Simulation summary

According to r2SCAN meta-GGA, Gd2AsTe in I41/amd has a formation energy of -1.67 eV/atom. According to r2SCAN meta-GGA, trigonal Mo2RuH2 (molybdenum ruthenium hydride) in P3m1 has a shear modulus of 150 GPa and a Young's modulus of 383 GPa.